Within GGA-PBEsol, tetragonal Fe2WCSn (P4/mmm) (-1% (001) biaxial strain) (remark: doubtful) is found to have a magnetocrystalline anisotropy K per atom (K > 0 for an easy axis) of 0.236 meV/atom and an E_MCA/V (easy axis positive) of 3.034 MJ/m³.
Within DFT-LDA, orthorhombic Cu3Pt2Co (Pmmm) (+1% (001) biaxial strain) (remark: doubtful) is found to have a magnetocrystalline anisotropy K per atom (K > 0 for an easy axis) of 0.080 meV/atom and an E_MCA/V (easy axis positive) of 1.039 MJ/m³.